First-principles data

Task: estimate the r²SCAN result for Ca3PdAu8 intermetallic in R3m.
Answer: dip position in the reflection spectrum 510 nm and reflectivity at the dip wavelength 52 %

Task: estimate the r²SCAN result for YbZnSn intermetallic in P63mc.
Answer: dip position in the reflection spectrum 740 nm and reflectivity at the dip wavelength 42 %

Q: What does r²SCAN give for NaLaCu2P2 in P-3m1?
A: The dip position in the reflection spectrum is 490 nm and the reflectivity at the dip wavelength is 31 %.

Q: What does r²SCAN give for MgZrTi in P4/nmm?
A: The dip position in the reflection spectrum is 480 nm and the reflectivity at the dip wavelength is 60 %.

Q: What does r²SCAN give for PdAg2Al6 intermetallic in Immm?
A: The dip position in the reflection spectrum is 530 nm and the reflectivity at the dip wavelength is 29 %.

Q: What does r²SCAN give for Zr2Mo in Cmcm?
A: The dip position in the reflection spectrum is 410 nm and the reflectivity at the dip wavelength is 51 %.

Task: estimate the r²SCAN result for BiMg2IrO8 in Cmmm.
Answer: dip position in the reflection spectrum 480 nm and reflectivity at the dip wavelength 21 %

Q: What does r²SCAN give for V6Mo5Ru intermetallic in Immm?
A: The dip position in the reflection spectrum is 450 nm and the reflectivity at the dip wavelength is 56 %.

Task: estimate the r²SCAN result for La2Pt3AuAs4 in P-4m2.
Answer: dip position in the reflection spectrum 650 nm and reflectivity at the dip wavelength 43 %

Task: estimate the r²SCAN result for LaYMg2 in P4/mmm.
Answer: dip position in the reflection spectrum 480 nm and reflectivity at the dip wavelength 50 %

Task: estimate the r²SCAN result for PrNiGa in Pnma.
Answer: dip position in the reflection spectrum 400 nm and reflectivity at the dip wavelength 47 %

Q: What does r²SCAN give for the scandium copper phosphide ScCu2P2 in P-3m1?
A: The dip position in the reflection spectrum is 490 nm and the reflectivity at the dip wavelength is 30 %.

Q: What does r²SCAN give for HfZrPd intermetallic in P4/nmm?
A: The dip position in the reflection spectrum is 440 nm and the reflectivity at the dip wavelength is 54 %.

Q: What does r²SCAN give for BaAu5In intermetallic in R-3m?
A: The dip position in the reflection spectrum is 390 nm and the reflectivity at the dip wavelength is 44 %.

Task: estimate the r²SCAN result for BaCuIn2 intermetallic in Cmcm.
Answer: dip position in the reflection spectrum 580 nm and reflectivity at the dip wavelength 48 %

Q: What does r²SCAN give for CaPd2Zn intermetallic in R-3m?
A: The dip position in the reflection spectrum is 390 nm and the reflectivity at the dip wavelength is 40 %.

Task: estimate the r²SCAN result for Sc3RuPt2Ga3 in P-62m.
Answer: dip position in the reflection spectrum 560 nm and reflectivity at the dip wavelength 43 %

Task: estimate the r²SCAN result for the strontium zinc germanide Sr2ZnGe3 in Fmmm.
Answer: dip position in the reflection spectrum 610 nm and reflectivity at the dip wavelength 34 %

Q: What does r²SCAN give for TaV2Co5 intermetallic in I4/mmm?
A: The dip position in the reflection spectrum is 530 nm and the reflectivity at the dip wavelength is 53 %.

Task: estimate the r²SCAN result for the calcium aluminum germanide Ca2AlGe in Amm2.
Answer: dip position in the reflection spectrum 500 nm and reflectivity at the dip wavelength 36 %

Task: estimate the r²SCAN result for La6Mg2FeCo intermetallic in R3m.
Answer: dip position in the reflection spectrum 460 nm and reflectivity at the dip wavelength 47 %

Q: What does r²SCAN give for BaMgPt2Ga intermetallic in I-4m2?
A: The dip position in the reflection spectrum is 480 nm and the reflectivity at the dip wavelength is 41 %.

Q: What does r²SCAN give for the hafnium zirconium antimonide HfZrSb in I4/mmm?
A: The dip position in the reflection spectrum is 410 nm and the reflectivity at the dip wavelength is 36 %.

Q: What does r²SCAN give for Ta2NbMo3 intermetallic in P4/mmm?
A: The dip position in the reflection spectrum is 500 nm and the reflectivity at the dip wavelength is 50 %.

Task: estimate the r²SCAN result for Zr2Ir2Al in Immm.
Answer: dip position in the reflection spectrum 550 nm and reflectivity at the dip wavelength 40 %

Task: estimate the r²SCAN result for Hf2Zn3In intermetallic in Fmmm.
Answer: dip position in the reflection spectrum 420 nm and reflectivity at the dip wavelength 41 %

Task: estimate the r2SCAN+rVV10 result for Ba2PtBiN in P4/mmm.
Answer: dip position in the reflection spectrum 480 nm and reflectivity at the dip wavelength 35 %

Q: What does r²SCAN give for Au6Zn5Al intermetallic in C2/m?
A: The dip position in the reflection spectrum is 580 nm and the reflectivity at the dip wavelength is 69 %.

Task: estimate the r²SCAN result for the thallium oxide Tl3O4 in Fd-3m.
Answer: dip position in the reflection spectrum 650 nm and reflectivity at the dip wavelength 6 %

Task: estimate the r²SCAN result for Zn7Ga intermetallic in I4/mmm.
Answer: dip position in the reflection spectrum 480 nm and reflectivity at the dip wavelength 75 %

Q: What does r²SCAN give for V4Fe intermetallic in C2/m?
A: The dip position in the reflection spectrum is 460 nm and the reflectivity at the dip wavelength is 54 %.

Task: estimate the r²SCAN result for Ba4PdAu2 intermetallic in C2/m.
Answer: dip position in the reflection spectrum 440 nm and reflectivity at the dip wavelength 23 %